Crystal & Symmetry & Functional & Direct optical absorption onset E$_{onset}$ at 1 μm⁻¹ [eV] & Calculated optical absorption onset relative to E$_{g}$ [eV] & Direct optical absorption onset E$_{onset}$ at 10 μm⁻¹ [eV] & α$_{dir}$(589 nm) [per μm] & Ideal solar cell efficiency η (thickness L = 0.5 μm, direct absorption) [%] \\
\hline
TlCu$_{2}$BrCl$_{2}$ & P2$_{1}$/m & r2SCAN+rVV10 shifted to the HSE06 gap & 3.68 & 0.44 & 4.09 & 0.00 & 0.9 \\